At the r²SCAN+U level, Ag3 Fe1 O4 (I-42m, No. 121) shows an average Ag Bader charge of 0.79 e, an average Fe Bader charge of 1.80 e and an average O Bader charge of -1.04 e. At the DFT-r2SCAN level, Ge12 Pd4 Y1 (Im-3, No. 204) shows an average Y Bader charge of 1.78 e, an average Pd Bader charge of -0.67 e and an average Ge Bader charge of 0.08 e. According to r²SCAN+U, Ag1 Cl8 Li2 U1 (P-1, No. 2) has an E_above_hull of 45 meV atom⁻¹ and a density ρ of 3.20 g/cm³. According to r²SCAN+rVV10, Ce2 P6 Sr3 Zr1 (C2/m, No. 12) has a Ce 5d PDOS per atom integrated over occupied states of 2.3, a Ce 4f PDOS per atom integrated over occupied states of 1.0, a VBM-referenced center of mass of the occupied Ce 4f partial DOS of -0.62 eV, a Zr 4d PDOS per atom integrated over occupied states of 2.7, a P 3p PDOS per atom integrated over occupied states of 4.2 and a VBM-referenced center of mass of the occupied P 3p partial DOS of -1.50 eV. At the r²SCAN+rVV10 level, Sn5Po6 (C2/m) shows a tin 5s density of states at the Fermi energy per eV per tin atom of 0.26, a tin 5p density of states at the Fermi energy per eV per tin atom of 0.16 and a polonium 6p density of states at the Fermi energy per eV per polonium atom of 0.70. According to DFT-r2SCAN, Ga1 Hf1 Pt1 Rh1 (I-4m2, No. 119) has a zz component of the Ga electric-field-gradient tensor in its principal axis system of 2.29 ×10²¹ V/m², a gallium electric field gradient (EFG) asymmetry parameter of 0.00, an unsigned quadrupole coupling constant (QCC) of Ga of 9.48 MHz and a max. NQR freq. (Ga) of 4.74 MHz. According to r²SCAN+rVV10, KAgTiBr6 (P-31c) has a shortest Ti–Br bond length of 2.52 angstrom, a shortest Ag–Br bond length of 2.84 angstrom and a shortest K–Br bond length of 3.21 angstrom. According to r²SCAN+rVV10, Rb3Pm3PaS8 (R-3m) has an average Rb Bader charge of 0.81 e, an average Pm Bader charge of 1.96 e, an average Pa Bader charge of 2.23 e and an average S Bader charge of -1.32 e. According to DFT-r2SCAN, Al2 Ta1 W1 (Pm, No. 6) has a rigidity modulus of 85.3 GPa, a Young's modulus (Y) of 222 GPa, a Poisson's ratio σ of 0.30, a density ρ of 11 g/cm³, a bulk modulus (K) of 184 GPa and an A_U of 1.3. At the DFT-r2SCAN level, YMg2Pt (Cmcm) shows a shortest Mg–Pt bond length of 2.76 angstrom and a shortest Y–Pt bond length of 2.94 angstrom. At the r²SCAN+U level, Ca1 O8 Sb2 V1 (Cmmm, No. 65) shows an O 2p PDOS per atom integrated over occupied states of 5.0 and a VBM-referenced center of mass of the occupied O 2p partial DOS of -3.49 eV. According to r²SCAN+rVV10 shifted to the HSE06 gap, In1 Rb2 Se4 Tl1 (I-4, No. 82) has a refractive index at 589 nm (E ⊥ c) of 2.82 and a refractive index at 589 nm for light polarized along c of 2.55. At the DFT-r2SCAN level, At1 O3 Tl1 (R3m, No. 160) shows an unsigned quadrupole coupling constant (QCC) of O of 7.96 MHz and a max. NQR freq. (O) of 2.39 MHz. At the DFT-r2SCAN level, Pd1 Sc8 Zn2 (C2/m, No. 12) shows a Sc 3d PDOS per atom integrated over occupied states of 1.9, an E_F-referenced center of mass of the occupied Sc 3d partial DOS of -1.34 eV, a Pd 4d PDOS per atom integrated over occupied states of 9.2, an E_F-referenced center of mass of the occupied Pd 4d partial DOS of -3.94 eV, a Zn 3d PDOS per atom integrated over occupied states of 9.9 and an E_F-referenced center of mass of the occupied Zn 3d partial DOS of -7.39 eV. At the r²SCAN+rVV10 level, baylissite (K2Mg(CO3)2·4H2O) shows an unsigned quadrupole coupling constant (QCC) of Mg of 2.52 MHz, a max. NQR freq. (Mg) of 0.723 MHz, a zz component of the C electric-field-gradient tensor in its principal axis system of 3.04 ×10²¹ V/m² and a carbon electric field gradient (EFG) asymmetry parameter of 0.09. According to DFT-r2SCAN, Ag4 Nd3 Sn4 (Immm, No. 71) has an ε_2^inter(0.5 eV) of 35, an ε_2^inter(0.75 eV) of 20, an ε_2^inter(1 eV) of 16, an ε_2^inter(1.25 eV) of 18, an ε_2^inter(1.5 eV) of 24 and an ε_2^inter(2 eV) of 18.